Computed values

* NiSi in Pnma, orthorhombic, MnP prototype, b < a < c setting, uniaxial deformation normal to the (001) plane, in-plane lattice fixed: r²SCAN (remark: past the first instability in r2SCAN) spacing of the Ni-Ni neighbours stretched most by the load at 12% strain in tension 3.075 angstrom, spacing of the Ni-Ni neighbours stretched most by the load at 15% strain in tension 3.237 angstrom, spacing of the Ni-Ni neighbours stretched most by the load at 18% strain in tension 3.426 angstrom, spacing of the Ni-Ni neighbours stretched most by the load at 18.8% strain in tension 3.472 angstrom, spacing of the Ni-Ni neighbours stretched most by the load at 19.5% strain in tension 3.521 angstrom